First-principles data

formula  symmetry  method  D_calc [g cm⁻³]  signed distance to the hull of all other phases (positive above) [meV/atom]  cohesive energy Ec [eV/atom]
Sr2YPaO6  P21/c  r²SCAN  6.31  -44  6.76
Al1 Cd1 Cl4  P-1  r²SCAN  2.66  -15  3.19